First-principles data

At the harmonic transition-state theory on RPBE//rev-vdW-DF2 level, the surface reaction HCOOH(ads) → CHOH(ads) + O(ads) on Ru(10-15) precovered with 1.8 ethylcyclopentadienyl groups per nm² (1.69 nm² of surface per periodic cell) (remark: any barrier to entering the layer is left out) shows a base-10 logarithm of the reaction probability per incident gas molecule at 300 °C, if not blocked by the layer of -9.6.
According to harmonic transition-state theory on r²SCAN+rVV10//rev-vdW-DF2, the reaction NH3* → NH2* + H* on Mo(110) precovered with 1.8 CH2CHCHCH2 per nm² (1.12 nm² cell) (remark: the same calculation in rev-vdW-DF2 missed its lab check on clean surfaces' barriers; the layer has a lower arrangement that the search missed; any barrier to entering the layer is left out) has a base-10 logarithm of the reaction probability per incident gas molecule at 300 °C, if not blocked by the layer of -0.1.
At the harmonic transition-state theory on rev-vdW-DF2 level, the surface reaction Rh(hfac)(CO)2* -> Rh(hfac)(CO)* + CO* over the (111) facet of Rh precovered with 23.5 B per nm² (1.57 nm² cell, hfac: hexafluoroacetylacetonate) (remark: this method missed its lab check on clean surfaces' barriers; the layer has a lower arrangement that the search missed; the barrier may be too high, as the path starts above the reactants' lowest state; the surface itself rearranges; the search may have missed a lower arrangement of the layer; may be too fast, as any rise to the separated fragments isn't counted) shows a log10 γ at 300 °C, γ = reaction probability per gas-surface collision of 0.0.
At the harmonic transition-state theory on optB88-vdW//rev-vdW-DF2 level, the reaction IrCp(CO)2* → Ir(CO)2* + (Cp)* on Ir(211) precovered with 7.7 CO per nm² (1.82 nm² of surface per periodic cell) (remark: the same calculation in rev-vdW-DF2 missed its lab check on clean surfaces' barriers; the saddle has no imaginary mode on a rigid slab; may be too fast, as any rise to the separated fragments isn't counted) shows a base-10 logarithm of the reaction probability per incident gas molecule at 300 °C, if not blocked by the layer of 0.0.